DFT-PBEsol gives the band of the Si-O stretch of OH bonded to Hf and Si (mixed with the torsion of OH bonded to Si; 2 modes per cell) at the reacting site before the step Hf-O-H* + Zr(NMe2)4 → Hf-O-Zr(NMe2)3* + HNMe2 (earlier: HfCl4 binds at O-H and loses Cl as HCl, then H2O replaces the grafted group's Cl with OH, releasing HCl (three times)) on α-cristobalite SiO2(101) with 4.9 single silanols per nm² (1.6 nm² cell) (remark: not checked against measurements) an IR intensity per cell with the field normal to the surface of 43 km/mol.